Cr randomly substituted for Mo in molybdenum (Mo) (space group Im-3m) (6.0 per 100 lattice sites, begun with parallel moments) was studied in DFT-PBEsol, where its approximate Mo share of the projected DOS at the Fermi level equals 89 % and its approximate Cr share of the projected DOS at the Fermi level equals 11 %.

Within r2SCAN on PBEsol geometries, randomly placed As atoms on Rh sites in Rh (space group Fm-3m) (2.9 per 100 lattice sites) is found to have an approximate Rh share of the projected DOS at the Fermi level of 100 % and an approximate As share of the projected DOS at the Fermi level of 0.0 %.

Within r2SCAN on PBEsol geometries, randomly placed Ru atoms on Cu sites in Cu (space group Fm-3m) (12.0 per 100 lattice sites) is found to have an approximate Cu share of the projected DOS at the Fermi level of 51 % and an approximate Ru share of the projected DOS at the Fermi level of 49 %.

Randomly placed Ir atoms on W sites in W (space group Im-3m) (3.0 per 100 lattice sites) was studied in r2SCAN on PBEsol geometries, where its approximate W share of the projected DOS at the Fermi level equals 92 % and its approximate Ir share of the projected DOS at the Fermi level equals 8 %.

a-Ru$_{65}$W$_{35}$ (melt-quenched) was studied in r2SCAN on PBEsol geometries (remark: a learned potential made the glass), where its approximate Ru contribution to the projected density of states at the Fermi level equals 72 % and its approximate W contribution to the projected density of states at the Fermi level equals 28 %.

a-VSi$_2$ (melt-quenched, begun with parallel moments) was studied in DFT-PBEsol (remark: not fully relaxed; a learned potential made the glass), where its approximate V contribution to the projected density of states at the Fermi level equals 87 % and its approximate Si contribution to the projected density of states at the Fermi level equals 13 %.

Sn randomly substituted for Ru in ruthenium metal (Ru) (space group P6$_3$/mmc) (3.1 per 100 lattice sites) was studied in r2SCAN on PBEsol geometries, where its approximate Ru share of the projected DOS at the Fermi level equals 99 % and its approximate Sn share of the projected DOS at the Fermi level equals 1 %.

Mo randomly substituted for Sc in scandium trialuminide (Al$_3$Sc) (space group Pm-3m) (5.8 per 100 lattice sites, or 23% of the Sc sites) was studied in r2SCAN on PBEsol geometries, where its approximate Sc share of the projected DOS at the Fermi level equals 40 %, its approximate Al share of the projected DOS at the Fermi level equals 22 % and its approximate Mo share of the projected DOS at the Fermi level equals 38 %.